First-principles data

| Crystal | Space group | Case | Method | Volume per atom [Å3/atom] |
|---|---|---|---|---|
| In2Ga3As2Sb3 | R3m | - | r2SCAN+SOC | 28.8 |
| fluorosulfuryl azide (N3SO2F) | #9 | under 1.5 GPa | rVV10 | 12.9 |